Computed values

Q: What does r²SCAN with HSE06 band edges give for O vacancy in TbTaO4 (space group C2/c) (site 8f at 0.24 0.47 0.21)?
A: The emission width at 300 K (hole capture at charge +1) is 0.69 eV.

Q: What does r²SCAN with HSE06 band edges give for Mg substituting for Pr in monoclinic Ho3PrS6 (space group P2_1/m, no. 11) (growth conditions most conducive to defect formation)?
A: The formation energy with Fermi level in mid gap is 1.15 eV.

Q: What does r²SCAN with HSE06 band edges give for Li substituting for Zn in spinel Ga2O4Zn?
A: The emission width at 300 K (electron capture at charge 0) is 0.65 eV.

Q: What does r²SCAN give for the (100) surface of cubic Ni6SnY12 (space group Im-3, no. 204) (4 Y termination above Ni)?
A: The work function is 3.11 eV.

Q: What does r²SCAN give for the (001) surface of orthorhombic Rh2Si3Y3 (space group Cmcm, no. 63) (YSi termination above Y)?
A: The work function is 3.07 eV.

Q: What does r²SCAN give for the (310) surface of cubic N4TiW3 (space group Pm-3m, no. 221) (TiWN2 termination above W2N2)?
A: The work function is 3.84 eV.

Q: What does r²SCAN give for the (010) surface of alpha-Cl3Gd2N (0.5 Cl (out of NCl) termination above Gd, Cl, NCl0.5 (out of NCl) and Cl)?
A: The surface energy is 0.39 J/m².

Task: estimate the r²SCAN with HSE06 band edges result for K substituting for Ba in orthorhombic Ba2Ga6O11 (space group Pnnm, no. 58) (4g site at (0.03, 0.15, 0)) (remark: further charges may be stable).
Answer: unpaired electrons (charge 0) 1 and unpaired electrons (charge -1) 0.00

Task: estimate the r²SCAN+rVV10 result for the (210) surface of orthorhombic As2Ba2S5 (space group Pca2_1, no. 29) (a half layer of As2S10 termination above AsS).
Answer: outer atoms move out from slab middle (As) -0.33 Å

Q: What does r²SCAN give for the (010) surface of BaCr2O7 (space group C2/c) (ending in 2 O over 2 O and Cr2O2, from the bulk band edges)?
A: The electron affinity is 5.65 eV.

Q: What does r²SCAN+rVV10 give for the (001) surface of tetragonal Ba5OSb2Se (space group P4/mmm, no. 123) (Ba termination above Sb, from the bulk band edges)?
A: The ionization energy is 3.16 eV.

Task: estimate the r²SCAN+rVV10 with HSE06 band edges result for a missing Sn atom in monoclinic O3SnTi (space group P2_1/m, no. 11) (remark: further charges may be stable).
Answer: transition level above valence band (0/-2) 0.82 eV and transition level below conduction band (0/-2) 2.27 eV

Task: estimate the HSE06 result for Zr substituting for Hf adjacent to Sc substituting for Hf in ferroelectric orthorhombic HfO2.
Answer: binding energy (positive if they attract) (Fermi level at mid-gap) 0.02 eV, binding energy (positive if they attract) (Fermi level at the conduction band's bottom) -0.40 eV and binding energy (positive if they attract) (between neutral defects) 0.01 eV

Q: What does r²SCAN+rVV10 give for the (10-1) surface of monoclinic Cl6HoNa3 (space group P2_1/c, no. 14) (Cl termination above Cl)?
A: The surface energy is 0.33 J/m².

Q: What does r²SCAN with HSE06 band edges give for Bi vacancy in BiO2 (space group C2/c) (site 4e at 0 0.23 0.25, in equilibrium with the phases into which the crystal would decompose) (remark: further charges may be stable)?
A: The formation energy with Fermi level in mid gap is 3.96 eV.

Q: What does r²SCAN+rVV10 with HSE06 band edges give for interstitial Se in tetragonal AgCu2Se4Ta (space group P-42m, no. 111)?
A: The transition level above valence band (+1/0) is 0.35 eV, the transition level below conduction band (+1/0) is 1.96 eV, the transition level above valence band (0/-1) is 2.25 eV and the transition level below conduction band (0/-1) is 0.06 eV.

Q: What does r²SCAN with HSE06 band edges give for Sn substituting for Bi in half-Heusler BiDyNi (growth conditions most conducive to defect formation) (remark: Its formation energy is below zero at every Fermi level, so either the crystal takes up this defect in bulk, or a competing phase that would limit it isn't listed)?
A: The formation energy with Fermi level in mid gap is -0.27 eV.

Q: What does r²SCAN+rVV10 with HSE06 band edges give for Ba substituting for K in orthorhombic As2GeK2 (space group Ibam, no. 72)?
A: The transition level above valence band (+1/0) is 1.41 eV and the transition level below conduction band (+1/0) is 0.16 eV.

Task: estimate the r²SCAN result for the (011) surface of monoclinic CuLaS2 (space group P2_1/c, no. 14) (Cu termination above S).
Answer: outer atoms move out from slab middle (Cu) -0.63 Å

Task: estimate the r²SCAN+rVV10 result for the (110) surface of tetragonal AgCd2InS4 (space group I-42m, no. 121) (Cd2S2 termination above AgInS2, from the bulk band edges).
Answer: electron affinity 5.02 eV

Q: What does HSE06 give for the (11-20) surface of hexagonal BaGaO7ScZn3 (space group P6_3mc, no. 186) (a half layer of Zn2O4 termination above BaZnScGaO3, from the bulk band edges)?
A: The ionization energy is 6.95 eV.

Task: estimate the r²SCAN+U result for a random alloy of YV0.5Co0.5O3 (space group Pnma).
Answer: formation energy -2.98 eV per atom

Task: estimate the HSE06 result for the (21-34) surface of rhombohedral In6O12Te (space group R-3, no. 148) (O termination above In6TeO10, from the bulk band edges).
Answer: electron affinity 4.72 eV

Task: estimate the HSE06 result for the (100) surface of orthorhombic C8H12CoN2O4S (space group Pmc2_1, no. 26) (H termination above N, from the bulk band edges).
Answer: electron affinity 2.15 eV